{"compound": "Mo₂S₆W", "space_group": "Cm, monoclinic", "system": "nanosheet, 1-layer-thick film", "method": "HSE12+SOC", "theoretical energy band gap [eV]": 2.1}
{"compound": "NbNi4Al5", "space_group": "P4/mmm", "method": "GGA-PBEsol", "lowest q = 0 optical phonon frequency ν_opt (minus sign if imaginary) [cm^-1]": 90.94}
{"compound": "tetragonal O₃SrTi", "space_group": "I4/mcm, tetragonal", "system": "Co substitutional on Ti, site fraction 1/8", "method": "PBEsol+SOC", "total magnetization of the cell [Bohr magnetons]": 0.988, "highest spin moment of any atom [Bohr magnetons]": 0.695, "maximum on-site orbital magnetic moment (absolute value) [Bohr magnetons]": 0.391}
{"compound": "Hf2TaIr", "space_group": "P4/mmm", "system": "(110) surface, 9.2 Å film", "method": "r²SCAN", "specific surface energy [J/m^2]": 2.0}